eta-Cu2Ti4O by HISS => maximum local spin moment 0.563 μB